Relaxed structures from a DFT study of an In vacancy near the interface of Al2O3 on cation-terminated In0.5Ga0.5As(001)

They can include metastable forms and reference structures, such as a clean host or a free molecule. Learned potentials proposed many of the starting structures, and made any amorphous part.

A periodic cell (Al58As48Ga28H2In27O98, charge +1), relaxed in HSE06:
261
Lattice="11.849 0 0 0 11.7451 0 0.4268 0.5867 31.418" pbc="T T T"
In 0.515 0.127 0.037
In 6.516 5.608 0.024
Ga 9.113 3.113 0.086
O 7.853 10.546 0.135
Ga 2.674 3.327 0.208
In 11.448 6.599 0.286
In 6.175 0.049 0.486
Ga 2.937 9.181 0.848
Ga 8.953 9.233 0.84
As 4.413 4.731 1.549
As 7.714 1.788 1.712
As 10.296 4.672 1.665
As 1.726 1.684 1.809
As 7.524 7.429 1.783
As 10.569 10.753 1.827
As 1.555 7.513 1.871
As 4.446 10.63 2.045
In 0.133 3.233 3.13
In 5.98 3.265 3.087
Ga 9.143 0.333 3.249
Ga 8.897 5.997 3.226
Ga 3.14 6.117 3.195
In 5.996 8.943 3.309
In 0.088 9.183 3.336
Ga 3.056 0.415 3.4
As 1.715 4.688 4.647
As 10.369 7.498 4.62
As 7.668 10.555 4.648
As 4.54 1.806 4.742
As 7.587 4.559 4.74
As 10.521 1.755 4.8
As 4.315 7.624 4.785
As 1.65 10.695 4.845
Ga 8.7 8.725 5.861
Ga 3.071 3.238 6.114
In 6.08 0.249 6.206
In 5.949 6.068 6.165
In 0.153 6.155 6.196
As 11.921 0.231 6.278
Ga 9.007 3.133 6.26
Ga 2.947 9.101 6.303
As 1.627 1.72 7.503
As 10.353 4.686 7.627
As 4.415 10.565 7.64
As 7.763 1.567 7.723
As 4.354 4.663 7.679
As 7.546 7.58 7.651
As 1.43 7.823 7.756
In 11.387 9.614 8.967
Ga 2.985 0.245 9.083
In 6.058 3.151 9.083
In 11.892 3.165 9.097
Ga 2.934 6.23 9.082
Ga 9.006 6.151 9.106
In 5.975 9.105 9.136
Ga 9.229 11.753 9.185
As 4.373 1.746 10.51
As 1.633 4.695 10.52
As 7.603 4.695 10.536
As 10.338 7.676 10.513
As 1.553 10.542 10.483
As 10.358 1.702 10.617
As 4.389 7.581 10.556
As 7.604 10.509 10.603
Ga 2.946 9.053 11.931
In 6.011 0.316 12.007
Ga 3.022 3.246 11.978
Ga 8.973 3.242 12.018
In 11.915 6.187 12.023
In 11.972 0.272 12.116
In 6.022 6.145 12.064
Ga 8.924 8.994 12.056
As 4.356 10.517 13.325
As 7.601 1.813 13.472
As 1.666 1.853 13.5
As 4.401 4.661 13.473
As 10.351 4.683 13.515
As 1.637 7.654 13.526
As 10.301 10.487 13.479
As 7.61 7.574 13.594
Ga 3.073 0.288 14.761
Ga 8.979 0.291 14.878
Ga 3.038 6.137 14.922
In 5.956 9.164 14.881
In 5.957 3.204 15.004
In 11.919 3.261 15.09
Ga 9.005 6.073 15.074
In 11.791 9.014 15.058
As 1.593 10.718 16.21
As 4.51 1.48 16.34
As 7.447 10.768 16.3
As 4.489 7.579 16.364
As 10.36 1.613 16.464
As 7.626 4.553 16.524
As 1.762 4.726 16.487
As 10.386 7.446 16.672
Ga 2.895 9.069 17.41
Ga 8.755 9.113 17.492
Ga 3.076 2.922 17.636
In 6.404 6.461 17.794
In 0.409 0.524 18.001
Ga 8.865 2.825 18.002
O 1.528 8.019 18.16
In 6.101 0.397 18.289
In 0.507 6.207 18.314
O 7.375 8.171 18.384
O 1.622 2.141 18.58
O 7.858 1.496 18.931
O 4.347 3.344 18.946
H 9.64 3.722 19.008
O 2.846 10.026 19.088
O 8.774 10.158 19.113
O 3.393 6.031 19.517
O 4.369 0.712 19.6
Al 1.386 8.998 19.6
O 5.761 10.27 19.673
O 0.747 4.636 19.762
Al 4.597 4.845 19.795
O 6.085 5.841 19.782
Al 7.245 9.301 19.758
O 11.544 9.358 19.859
O 11.66 11.786 19.919
Al 1.182 2.971 20.075
Al 10.216 10.644 20.126
Al 4.072 10.799 20.145
O 11.821 6.969 20.465
Al 4.411 2.257 20.581
Al 8.048 1.483 20.755
O 11.503 2.51 20.827
O 6.312 2.217 20.905
Al 3.133 6.82 21.002
O 2.306 8.33 20.952
O 9.607 0.493 21.117
O 2.634 2.942 21.089
Al 0.494 5.525 21.247
O 7.229 8.213 21.193
Al 11.046 8.351 21.342
O 4.789 4.031 21.377
Al 6.235 6.715 21.353
O 9.622 9.539 21.404
O 8.61 3.103 21.5
Al 11.461 0.847 21.617
O 3.228 10.632 21.796
Al 10.336 3.291 21.948
Al 6.754 3.694 21.911
O 7.387 11.945 21.935
O 2.157 5.669 21.993
O 4.591 6.933 21.984
O 4.348 1.206 22.174
O 11.001 4.917 22.235
O 1.285 0.932 22.383
Al 3.107 4.091 22.436
O 6.974 5.445 22.351
O 9.937 7.398 22.473
Al 8.533 8.556 22.493
O 0.381 9.049 22.529
Al 2.198 9.258 22.47
Al 6.027 1.103 22.617
Al 9.024 11.499 22.807
Al 2.911 12.119 22.814
O 10.909 11.441 23.013
O 11.048 2.331 23.26
O 6.572 2.704 23.362
Al 10.326 6.038 23.491
O 1.649 3.752 23.61
O 2.928 8.106 23.63
O 4.198 4.766 23.694
O 8.594 9.966 23.664
Al 1.072 2.068 23.783
Al 3.853 6.569 23.795
O 7.643 7.694 23.837
Al 11.849 10.227 23.811
O 8.888 1.161 23.966
Al 7.332 5.989 24.035
O 1.832 10.332 24.064
O 8.998 5.183 24.244
O 6.215 0.475 24.391
O 2.836 1.288 24.358
O 11.797 6.365 24.445
Al 7.383 1.783 24.6
Al 1.229 5.114 24.726
O 5.314 6.814 24.746
Al 10.353 1.692 24.911
Al 8.221 8.947 25.096
Al 2.444 8.982 25.09
O 12.13 1.467 25.236
Al 5.076 4.686 25.242
O 6.841 4.798 25.245
O 11.068 9.564 25.24
O 2.676 5.942 25.254
O 6.399 9.56 25.413
O 9.516 7.571 25.555
Al 8.574 4.15 25.717
Al 11.447 7.777 25.702
O 10.274 3.367 25.796
Al 3.734 1.484 25.878
Al 5.439 8.168 25.895
Al 6.121 11.244 25.87
O 4.654 3.056 25.969
O 7.873 2.525 26.069
O 1.291 8.321 26.213
O 3.77 8.77 26.212
O 9.794 0.511 26.299
O 1.07 4.323 26.313
O 4.625 11.841 26.557
O 8.642 9.704 26.695
Al 10.332 10.512 26.697
Al 0.78 1.063 26.838
O 4.571 5.38 26.916
Al 2.657 5.122 27.012
O 2.434 1.501 27.123
Al 11.46 3.678 27.091
O 11.18 6.587 27.06
Al 9.417 6.661 27.055
O 6.607 7.49 27.098
O 12.136 11.191 27.062
O 6.988 12.061 27.235
O 8.758 5.054 27.26
Al 8.501 1.291 27.378
Al 2.646 8.11 27.59
Al 4.888 3.689 27.731
O 11.602 2.086 27.883
O 1.967 6.468 27.985
Al 7.683 8.843 28.035
Al 5.634 6.347 28.131
O 3.135 3.829 28.207
O 10.871 9.464 28.222
Al 12.157 6.222 28.446
O 4.208 7.587 28.41
Al 5.452 12.153 28.364
O 4.947 2.128 28.485
O 8.836 2.682 28.541
O 6.302 4.63 28.479
O 8.907 7.466 28.473
O 6.132 9.718 28.493
Al 0.41 10.429 28.61
Al 3.118 1.978 28.746
Al 8.042 4.228 28.72
O 11.782 4.513 28.687
O 2.006 9.547 28.684
O 9.254 12.071 28.854
O 3.754 11.926 29.149
Al 10.596 1.413 29.222
Al 5.237 8.571 29.441
Al 10.038 8.476 29.458
O 8.5 9.51 29.517
O 11.501 7.199 29.693
O 11.795 11.784 29.718
O 6.198 7.104 29.771
Al 3.073 10.49 29.751
Al 8.073 11.154 29.777
O 1.769 2.157 29.931
O 6.538 12.063 29.863
Al 0.662 3.547 30.009
O 8.329 4.731 30.46
O 10.919 2.68 30.567
O 4.212 9.39 30.592
H 4.182 3.321 30.67
O 1.495 4.659 31.077
O 10.444 8.752 31.208
O 2.186 10.801 31.241

A periodic cell (Al58As48Ga28H2In27O98, net moment 1 μB), relaxed in HSE06:
261
Lattice="11.849 0 0 0 11.7451 0 0.4268 0.5867 31.418" pbc="T T T"
In 6.539 5.641 0.042
In 0.55 0.1 0.092
Ga 9.117 3.103 0.084
Ga 2.716 3.324 0.227
O 7.903 10.561 0.15
In 11.448 6.608 0.299
In 6.197 0.035 0.514
Ga 2.993 9.171 0.88
Ga 8.992 9.244 0.874
As 4.447 4.729 1.548
As 7.746 1.772 1.728
As 10.306 4.663 1.668
As 1.766 1.678 1.822
As 7.563 7.443 1.808
As 1.582 7.506 1.865
As 10.603 10.75 1.879
As 4.513 10.596 2.099
In 0.148 3.218 3.128
In 6.013 3.259 3.092
Ga 3.17 6.116 3.19
Ga 9.136 0.297 3.316
Ga 8.946 6.028 3.26
Ga 3.091 0.394 3.411
In 6.127 8.968 3.424
In 0.105 9.132 3.375
As 1.759 4.657 4.623
As 4.579 1.787 4.744
As 7.613 4.568 4.734
As 10.368 7.51 4.676
As 10.537 1.752 4.819
As 4.353 7.623 4.773
As 7.833 10.484 4.8
As 1.67 10.682 4.854
Ga 3.101 3.222 6.104
In 0.189 6.136 6.138
In 6.131 0.209 6.177
In 5.998 6.094 6.17
As 0.087 0.223 6.288
Ga 9.029 3.165 6.269
Ga 9.237 8.979 6.347
Ga 2.982 9.083 6.304
As 1.638 1.724 7.494
As 10.356 4.726 7.628
As 7.584 7.593 7.623
As 4.436 10.565 7.637
As 7.712 1.636 7.708
As 4.363 4.679 7.65
As 1.462 7.777 7.725
In 11.154 9.51 8.582
Ga 2.944 0.204 9.069
In 6.007 3.171 9.083
In 11.885 3.182 9.065
Ga 2.941 6.22 9.059
Ga 8.944 6.164 9.114
In 5.993 9.061 9.102
Ga 9.109 0.175 9.231
As 1.396 10.463 10.314
As 4.333 1.732 10.494
As 1.623 4.7 10.506
As 7.569 4.688 10.548
As 4.366 7.593 10.543
As 10.321 7.707 10.461
As 10.356 1.763 10.641
As 7.573 10.52 10.592
Ga 2.863 9.076 11.839
In 11.96 0.226 12.034
In 5.975 0.32 11.993
Ga 2.995 3.238 11.96
Ga 8.948 3.271 12.033
In 11.891 6.214 11.971
Ga 8.923 9.011 12.022
In 5.99 6.157 12.052
As 4.297 10.513 13.281
As 1.628 1.825 13.458
As 7.578 1.812 13.465
As 4.375 4.658 13.462
As 10.338 4.717 13.505
As 1.616 7.664 13.495
As 10.284 10.498 13.464
As 7.595 7.59 13.569
Ga 3.044 0.287 14.737
In 5.918 9.169 14.835
Ga 8.958 0.293 14.864
Ga 3.012 6.141 14.896
In 5.936 3.205 14.989
In 11.9 3.257 15.047
In 11.773 9.015 15.028
Ga 8.984 6.091 15.059
As 1.573 10.714 16.199
As 4.488 1.476 16.325
As 4.47 7.582 16.342
As 7.419 10.76 16.28
As 10.341 1.622 16.448
As 7.606 4.557 16.51
As 1.743 4.717 16.466
As 10.37 7.455 16.662
Ga 2.878 9.067 17.396
Ga 8.733 9.112 17.477
Ga 3.063 2.921 17.625
In 6.38 6.463 17.779
In 0.391 0.53 17.978
Ga 8.848 2.83 17.988
O 1.524 8.007 18.159
In 6.09 0.394 18.267
In 0.489 6.198 18.295
O 7.361 8.165 18.38
O 1.613 2.137 18.577
O 7.848 1.494 18.922
O 4.336 3.336 18.942
H 9.619 3.72 19.005
O 2.841 10.018 19.083
O 8.765 10.151 19.105
O 3.392 6.023 19.516
O 4.366 0.704 19.598
Al 1.385 8.987 19.596
O 5.752 10.257 19.677
O 0.738 4.63 19.757
Al 4.595 4.837 19.79
O 6.081 5.835 19.776
Al 7.237 9.293 19.754
O 11.546 9.354 19.863
O 11.652 11.781 19.901
Al 1.178 2.966 20.072
Al 10.211 10.633 20.114
Al 4.067 10.79 20.14
O 11.816 6.964 20.463
Al 4.408 2.25 20.575
Al 8.045 1.477 20.745
O 11.503 2.501 20.836
O 6.31 2.213 20.9
Al 3.13 6.811 21
O 2.305 8.322 20.952
O 9.605 0.483 21.107
O 2.629 2.935 21.088
Al 0.488 5.519 21.241
O 7.227 8.203 21.191
Al 6.231 6.705 21.348
Al 11.046 8.345 21.341
O 4.785 4.024 21.374
O 9.617 9.527 21.394
O 8.61 3.093 21.5
Al 11.464 0.828 21.597
O 3.223 10.627 21.794
Al 6.754 3.686 21.908
O 7.387 11.94 21.93
Al 10.336 3.283 21.957
O 2.152 5.66 21.989
O 4.588 6.924 21.983
O 4.347 1.2 22.172
O 10.998 4.912 22.235
O 1.282 0.926 22.382
Al 3.105 4.085 22.435
O 6.973 5.438 22.35
O 9.939 7.392 22.476
Al 8.533 8.547 22.489
O 0.381 9.039 22.531
Al 2.197 9.251 22.47
Al 6.026 1.095 22.616
Al 9.028 11.491 22.799
Al 2.91 12.115 22.814
O 10.915 11.429 22.994
O 11.046 2.342 23.28
O 6.574 2.694 23.357
Al 10.325 6.032 23.496
O 1.65 3.744 23.612
O 2.927 8.099 23.631
O 4.197 4.758 23.695
O 8.599 9.958 23.657
Al 1.063 2.063 23.782
Al 3.852 6.562 23.798
O 7.649 7.686 23.837
Al 11.849 10.221 23.809
O 8.901 1.146 23.962
Al 7.327 5.982 24.038
O 1.832 10.322 24.065
O 8.997 5.176 24.25
O 6.225 0.465 24.389
O 2.839 1.278 24.36
O 11.795 6.357 24.451
Al 7.396 1.772 24.588
Al 1.228 5.105 24.73
O 5.317 6.814 24.739
Al 10.35 1.695 24.929
Al 8.226 8.943 25.093
Al 2.444 8.972 25.093
O 12.13 1.454 25.238
Al 5.074 4.673 25.245
O 6.837 4.792 25.246
O 11.071 9.563 25.24
O 2.673 5.939 25.252
O 6.405 9.556 25.407
O 9.522 7.569 25.559
Al 8.573 4.149 25.732
Al 11.447 7.771 25.711
O 10.28 3.368 25.821
Al 3.743 1.471 25.881
Al 5.444 8.165 25.893
Al 6.138 11.24 25.877
O 7.887 2.518 26.046
O 4.656 3.047 25.972
O 1.29 8.317 26.22
O 3.772 8.756 26.213
O 9.798 0.511 26.31
O 1.076 4.311 26.316
O 4.638 11.832 26.554
O 8.646 9.707 26.688
Al 10.337 10.512 26.699
Al 0.793 1.05 26.836
O 4.565 5.375 26.911
Al 2.659 5.111 27.018
O 2.445 1.487 27.125
Al 11.472 3.666 27.111
O 11.179 6.578 27.07
Al 9.415 6.664 27.065
O 6.606 7.487 27.095
O 12.148 11.18 27.068
O 7.006 12.058 27.242
O 8.737 5.069 27.267
Al 8.507 1.311 27.397
Al 2.654 8.099 27.598
Al 4.886 3.681 27.739
O 11.613 2.065 27.888
O 1.966 6.46 27.985
Al 7.679 8.859 28.033
Al 5.63 6.35 28.136
O 3.136 3.815 28.209
O 10.877 9.458 28.216
O 4.211 7.577 28.421
Al 5.474 12.135 28.379
O 4.955 2.113 28.482
O 8.735 2.7 28.532
O 6.276 4.644 28.494
Al 12.157 6.213 28.459
O 8.905 7.481 28.476
O 6.112 9.72 28.462
Al 0.434 10.398 28.607
Al 8.012 4.251 28.737
O 11.801 4.499 28.7
O 2.027 9.53 28.698
Al 3.128 1.958 28.755
O 9.299 12.1 28.877
O 3.769 11.909 29.151
Al 10.698 1.345 29.26
Al 5.248 8.573 29.438
Al 10.036 8.485 29.463
O 8.5 9.536 29.501
O 11.5 7.197 29.699
O 11.854 11.734 29.741
O 6.22 7.119 29.768
Al 3.091 10.48 29.775
Al 8.119 11.182 29.803
O 1.772 2.127 29.928
O 6.561 12.048 29.877
Al 0.687 3.532 30.027
O 8.335 4.747 30.468
O 10.939 2.657 30.561
O 4.241 9.385 30.602
H 4.193 3.291 30.669
O 1.533 4.641 31.08
O 10.456 8.771 31.201
O 2.235 10.795 31.276

A periodic cell (Al58As48Ga28H2In27O98, charge -1, net moment 2 μB), relaxed in HSE06:
261
Lattice="11.849 0 0 0 11.7451 0 0.4268 0.5867 31.418" pbc="T T T"
In 6.509 5.663 0.05
In 0.511 0.106 0.123
Ga 9.086 3.147 0.09
O 7.872 10.593 0.158
Ga 2.685 3.311 0.277
In 11.41 6.666 0.327
In 6.128 0.052 0.494
Ga 2.923 9.174 0.881
Ga 8.97 9.283 0.89
As 4.39 4.762 1.539
As 7.648 1.822 1.662
As 10.28 4.707 1.678
As 7.538 7.469 1.785
As 1.71 1.672 1.871
As 1.508 7.56 1.936
As 10.562 10.787 1.916
As 4.42 10.632 2.059
In 5.946 3.289 3.091
Ga 9.003 0.357 3.245
In 0.069 3.204 3.176
Ga 3.08 6.1 3.215
Ga 8.931 6.096 3.276
In 6.008 8.969 3.325
Ga 3.01 0.357 3.489
In 0.1 9.263 3.505
As 7.656 10.521 4.649
As 4.511 1.826 4.728
As 10.264 1.847 4.735
As 1.713 4.62 4.665
As 7.551 4.637 4.7
As 4.33 7.604 4.747
As 10.314 7.606 4.72
As 1.644 10.756 5.047
In 6.063 0.247 6.13
In 0.121 6.135 6.12
Ga 3.016 3.135 6.213
In 5.981 6.137 6.187
Ga 9.043 9.149 6.236
Ga 8.914 3.228 6.253
Ga 3.035 9.122 6.261
As 1.564 1.463 7.327
As 10.513 10.796 7.33
As 4.385 4.657 7.634
As 10.374 4.667 7.624
As 7.618 7.612 7.61
As 7.594 1.709 7.676
As 1.652 7.618 7.657
As 4.488 10.54 7.657
In 0.123 3.025 8.935
In 11.83 9.208 8.945
Ga 3.008 0.295 8.981
Ga 9.062 11.911 8.989
In 5.993 3.204 9.103
Ga 3.022 6.122 9.082
Ga 9.002 6.152 9.068
In 6.034 9.042 9.123
As 4.386 1.718 10.525
As 10.352 1.683 10.521
As 1.632 4.611 10.471
As 7.626 4.688 10.536
As 10.37 7.633 10.511
As 1.658 10.544 10.483
As 7.646 10.527 10.541
As 4.415 7.553 10.56
Ga 2.99 9.041 11.923
In 11.949 0.24 12.017
In 6.049 0.286 11.965
Ga 3.022 3.209 11.952
Ga 9.009 3.205 11.961
In 11.941 6.121 11.98
Ga 8.973 9.03 11.996
In 6.049 6.131 12.053
As 4.397 10.5 13.325
As 1.654 1.801 13.462
As 7.628 1.794 13.45
As 4.411 4.636 13.457
As 10.368 4.646 13.498
As 1.657 7.614 13.498
As 10.329 10.481 13.471
As 7.654 7.581 13.557
Ga 3.079 12.006 14.732
Ga 8.992 0.28 14.857
Ga 3.055 6.112 14.898
In 5.987 9.137 14.862
In 5.974 3.179 14.968
Ga 9.023 6.056 15.031
In 11.818 8.981 15.018
In 11.935 3.222 15.055
As 1.605 10.691 16.199
As 4.509 1.47 16.324
As 7.463 10.751 16.292
As 4.502 7.56 16.354
As 10.367 1.599 16.46
As 7.636 4.538 16.501
As 1.769 4.701 16.468
As 10.396 7.43 16.652
Ga 2.903 9.047 17.4
Ga 8.765 9.094 17.481
Ga 3.078 2.91 17.625
In 6.414 6.44 17.778
In 0.416 0.509 17.98
Ga 8.868 2.818 17.983
O 1.542 7.992 18.162
In 6.1 0.389 18.257
In 0.501 6.185 18.278
O 7.387 8.148 18.381
O 1.628 2.125 18.585
O 7.852 1.492 18.924
O 4.342 3.332 18.95
H 9.635 3.702 19.009
O 2.849 10.009 19.087
O 8.777 10.141 19.11
O 3.392 6.019 19.521
O 4.375 0.699 19.604
Al 1.389 8.979 19.592
Al 7.245 9.285 19.745
O 5.758 10.246 19.673
O 0.738 4.627 19.756
Al 4.598 4.836 19.793
O 6.086 5.83 19.78
O 11.55 9.35 19.859
O 11.662 11.777 19.909
Al 1.181 2.963 20.07
Al 10.218 10.632 20.116
Al 4.074 10.786 20.139
O 11.818 6.965 20.468
Al 4.41 2.249 20.576
Al 8.045 1.48 20.743
O 11.505 2.501 20.839
O 6.31 2.215 20.902
Al 3.128 6.811 21.002
O 2.304 8.322 20.956
O 9.606 0.486 21.105
O 2.629 2.937 21.091
Al 0.486 5.518 21.239
O 7.23 8.203 21.188
Al 6.23 6.708 21.348
Al 11.048 8.343 21.341
O 4.785 4.026 21.38
O 9.625 9.53 21.4
O 8.609 3.096 21.5
Al 11.466 0.827 21.596
O 3.223 10.631 21.796
Al 6.75 3.69 21.91
O 7.387 11.944 21.928
Al 10.335 3.282 21.956
O 2.149 5.661 21.99
O 4.587 6.929 21.983
O 4.345 1.204 22.176
O 10.994 4.913 22.233
O 1.279 0.93 22.386
Al 3.101 4.087 22.438
O 6.969 5.441 22.352
O 9.935 7.392 22.475
Al 8.532 8.55 22.488
O 0.378 9.042 22.533
Al 2.193 9.257 22.469
Al 6.026 1.098 22.614
Al 9.027 11.496 22.797
Al 2.907 12.121 22.817
O 10.913 11.433 22.993
O 11.041 2.349 23.286
O 6.572 2.697 23.356
Al 10.318 6.031 23.495
O 1.643 3.749 23.615
O 2.921 8.106 23.629
O 4.19 4.765 23.698
O 8.592 9.962 23.654
Al 1.056 2.066 23.788
Al 3.841 6.568 23.802
O 7.64 7.692 23.834
Al 11.843 10.225 23.811
O 8.899 1.15 23.959
Al 7.317 5.989 24.04
O 1.825 10.33 24.064
O 8.986 5.183 24.249
O 6.222 0.467 24.383
O 2.83 1.287 24.362
O 11.781 6.359 24.456
Al 7.393 1.773 24.587
Al 1.217 5.109 24.734
O 5.305 6.824 24.74
Al 10.34 1.707 24.936
Al 2.432 8.977 25.091
Al 8.21 8.951 25.092
O 12.12 1.46 25.243
O 6.824 4.802 25.247
O 2.659 5.949 25.25
O 11.058 9.572 25.24
Al 5.061 4.683 25.252
O 6.388 9.563 25.399
O 9.507 7.58 25.562
Al 8.562 4.16 25.736
Al 11.43 7.777 25.716
O 10.271 3.384 25.824
Al 3.725 1.483 25.889
Al 5.427 8.175 25.896
Al 6.123 11.247 25.874
O 7.881 2.528 26.037
O 4.641 3.057 25.974
O 1.274 8.323 26.212
O 3.755 8.766 26.212
O 9.781 0.523 26.311
O 1.064 4.319 26.32
O 4.62 11.837 26.546
O 8.625 9.72 26.682
Al 10.319 10.524 26.701
Al 0.775 1.063 26.847
O 4.545 5.386 26.91
Al 2.64 5.124 27.027
O 2.427 1.502 27.13
Al 11.459 3.682 27.12
O 11.162 6.593 27.08
Al 9.397 6.682 27.073
O 6.589 7.495 27.092
O 12.13 11.192 27.073
O 6.988 12.071 27.231
O 8.718 5.087 27.266
Al 8.487 1.324 27.401
Al 2.631 8.111 27.599
Al 4.866 3.69 27.745
O 11.586 2.078 27.887
O 1.941 6.474 27.987
Al 7.651 8.878 28.033
Al 5.608 6.365 28.14
O 3.12 3.829 28.215
O 10.851 9.475 28.215
O 4.186 7.585 28.415
O 6.072 9.727 28.442
Al 5.45 12.137 28.373
O 4.933 2.117 28.476
O 8.694 2.721 28.524
O 6.251 4.658 28.494
Al 12.134 6.232 28.48
O 8.881 7.504 28.478
Al 0.408 10.414 28.617
Al 7.987 4.273 28.739
O 11.787 4.514 28.707
O 2.002 9.541 28.687
Al 3.105 1.97 28.77
O 9.279 12.127 28.881
O 3.746 11.916 29.15
Al 10.684 1.362 29.274
Al 5.215 8.586 29.438
Al 10.008 8.51 29.469
O 8.469 9.563 29.493
O 11.475 7.222 29.712
O 11.824 11.748 29.748
O 6.196 7.138 29.762
Al 3.059 10.49 29.774
Al 8.105 11.209 29.815
O 1.734 2.128 29.92
O 6.536 12.047 29.859
Al 0.666 3.543 30.044
O 8.315 4.787 30.455
O 10.908 2.684 30.561
O 4.199 9.388 30.6
H 4.138 3.225 30.714
O 1.523 4.641 31.088
O 10.432 8.823 31.195
O 2.172 10.788 31.254
